r2SCAN gives the (010) surface of Sr2CoReO6 [P21/c] (8.3 Å film) (remark: not the ground state; doubtful) a largest spin moment on one atom of 2.534 μB. PBEsol predicts that the (010) surface of MnAlSi [Pnma] (7.6 Å film) has a largest spin moment on one atom of 2.918 μB.